Simulation summary

LDA run on hexagonal ZnS [P63mc], +2% (0001) biaxial strain finished: calculated bandgap energy = 1.6 eV; vs lab value: unstrained ZnS (phase not stated): band gap = 3.6 eV (300 K)
r²SCAN run on trigonal PtSnTiSe6 [P3m1] finished: D(E) averaged from about 0.2 eV below to about 0.2 eV above EF = 0.137 states/eV per atom